[rev-vdW-DF2] W2NbS4Se2 (Cm, No. 8): near-Fermi-level density of states (DOS, window half-width ≈ 0.2 eV) = 0.344 states/eV per atom
[GGA-PBEsol] CuAu (Pmmn, No. 59): near-Fermi-level density of states (DOS, window half-width ≈ 0.2 eV) = 0.272 states/eV per atom, mean carrier speed at the Fermi energy = 10.46 10⁵ m/s
[optB88-vdW] Ta2VC3 (Immm), (010) surface, 8.7 Å film: near-Fermi-level density of states (DOS, window half-width ≈ 0.2 eV) = 0.392 states/eV per atom
[GGA-PBE] NbTa2C3 (I4/mmm, No. 139): near-Fermi-level density of states (DOS, window half-width ≈ 0.2 eV) = 0.281 states/eV per atom
[r²SCAN] CsFe2As2 (I4/mmm), (101) surface, 3.6 Å film: near-Fermi-level density of states (DOS, window half-width ≈ 0.2 eV) = 0.646 states/eV per atom, spin polarisation of the electronic states near the Fermi level = -65.49 %, largest single-site spin moment (m_max) = 2.366 μ_B
[r²SCAN+rVV10] HfWSe4 (Cm, No. 8), isolated sheet, 1 layer thick: near-Fermi-level density of states (DOS, window half-width ≈ 0.2 eV) = 0.483 states/eV per atom
[RPBE] MnSb4 (C2/m), (110) surface, 3.9 Å film: near-Fermi-level density of states (DOS, window half-width ≈ 0.2 eV) = 0.565 states/eV per atom, spin polarisation of the electronic states near the Fermi level = -20.86 %, largest single-site spin moment (m_max) = 3.742 μ_B
[GGA-PBEsol] costibite cobalt sulfoantimonide: near-Fermi-level density of states (DOS, window half-width ≈ 0.2 eV) = 0.190 states/eV per atom
[r²SCAN] GaSe (gallium monoselenide) (P6_3/mmc, No. 194), (10-10) surface, 16.3 Å thick film: near-Fermi-level density of states (DOS, window half-width ≈ 0.2 eV) = 0.275 states/eV per atom
[GGA-PBE] PdPt (C2/m, No. 12), (100) surface, 9.1 Å thick film: near-Fermi-level density of states (DOS, window half-width ≈ 0.2 eV) = 2.174 states/eV per atom
[DFT-LDA] TaTiGe2Si2 (F222, No. 22), (110) surface, 8.4 Å thick film: near-Fermi-level density of states (DOS, window half-width ≈ 0.2 eV) = 0.623 states/eV per atom
[r²SCAN] CoTiSi (Pnma, No. 62), (100) surface, 12.1 Å thick film: near-Fermi-level density of states (DOS, window half-width ≈ 0.2 eV) = 0.827 states/eV per atom
[GGA-PBE] W2NbCN2 (C2, No. 5), (100) surface, 6.1 Å thick film: near-Fermi-level density of states (DOS, window half-width ≈ 0.2 eV) = 0.477 states/eV per atom
[revPBE] NiB (nickel monoboride), slab cut parallel to the (001) plane, approximately 9 Å thick, with C on the outermost B sites: near-Fermi-level density of states (DOS, window half-width ≈ 0.2 eV) = 0.507 states/eV per atom
[GGA-PBEsol] Zn2AuV (P4/mmm, No. 123), (110) surface, 3.9 Å thick film: near-Fermi-level density of states (DOS, window half-width ≈ 0.2 eV) = 0.680 states/eV per atom
[optB88-vdW] tetragonal molybdenum(IV) oxide, (100) surface, 7.0 Å thick film (remark: doubtful: the run may have ended in a false, metastable or unconverged electronic or spin state): near-Fermi-level density of states (DOS, window half-width ≈ 0.2 eV) = 0.889 states/eV per atom, spin polarisation of the electronic states near the Fermi level = 7.72 %, largest single-site spin moment (m_max) = 0.962 μ_B
[RPBE] AlTi2As (Imm2, No. 44): near-Fermi-level density of states (DOS, window half-width ≈ 0.2 eV) = 0.884 states/eV per atom, mean carrier speed at the Fermi energy = 2.363 10⁵ m/s
[GGA-PBEsol] PdAu (R-3m), (10-10) surface, 6.5 Å film: near-Fermi-level density of states (DOS, window half-width ≈ 0.2 eV) = 0.963 states/eV per atom
[GGA-PBEsol] Ga8LiNa (C2/m, No. 12), (010) surface, 8.4 Å thick film (remark: doubtful): near-Fermi-level density of states (DOS, window half-width ≈ 0.2 eV) = 0.287 states/eV per atom
[AM05] SnIn (C2/m, No. 12), (010) surface, 11.3 Å thick film (remark: doubtful: the average over energy may be far from the value at the Fermi level itself, and can even change the other way): near-Fermi-level density of states (DOS, window half-width ≈ 0.2 eV) = 0.518 states/eV per atom
[GGA-PBE] Ir2P (diiridium phosphide) (Fm-3m, No. 225): near-Fermi-level density of states (DOS, window half-width ≈ 0.2 eV) = 0.305 states/eV per atom, mean carrier speed at the Fermi energy = 9.717 10⁵ m/s
[vdW-DF-C09] Si5C3 (Cm), (010) surface, 4.8 Å film: near-Fermi-level density of states (DOS, window half-width ≈ 0.2 eV) = 0.113 states/eV per atom
[GGA-PBEsol] TiSi, (100) film, about 10 Å thick, with V for the outermost Si (remark: doubtful): near-Fermi-level density of states (DOS, window half-width ≈ 0.2 eV) = 0.923 states/eV per atom
[GGA-PBEsol] Ta (elemental tantalum) (Im-3m, No. 229), (110) surface, 14.1 Å thick film: near-Fermi-level density of states (DOS, window half-width ≈ 0.2 eV) = 1.325 states/eV per atom
[GGA-PBEsol] NbZr2N3 (P-3m1, No. 164), (10-10) surface, 8.3 Å thick film: near-Fermi-level density of states (DOS, window half-width ≈ 0.2 eV) = 0.559 states/eV per atom
[GGA-PBEsol] eta-AuSn4 (Ccce), (001) surface, 10.0 Å film (remark: doubtful): near-Fermi-level density of states (DOS, window half-width ≈ 0.2 eV) = 0.515 states/eV per atom
[GGA-PBEsol] CoFe4 (C2/m, No. 12), (100) surface, 10.5 Å thick film (remark: doubtful): near-Fermi-level density of states (DOS, window half-width ≈ 0.2 eV) = 1.881 states/eV per atom
[GGA-PBE] B2 TiRu: near-Fermi-level density of states (DOS, window half-width ≈ 0.2 eV) = 0.272 states/eV per atom, mean carrier speed at the Fermi energy = 6.329 10⁵ m/s
[DFT-LDA] orthorhombic copper germanium selenide: near-Fermi-level density of states (DOS, window half-width ≈ 0.2 eV) = 0.175 states/eV per atom
[optB88-vdW] TiZrNTe2 (R3m): near-Fermi-level density of states (DOS, window half-width ≈ 0.2 eV) = 0.401 states/eV per atom
[GGA-PBEsol] Pd (palladium) (Fm-3m, No. 225), (001) surface, 3.9 Å thick film: near-Fermi-level density of states (DOS, window half-width ≈ 0.2 eV) = 2.068 states/eV per atom
[r²SCAN] RuTiO4 (P-42_1m, No. 113), (100) surface, 4.6 Å thick film: near-Fermi-level density of states (DOS, window half-width ≈ 0.2 eV) = 1.029 states/eV per atom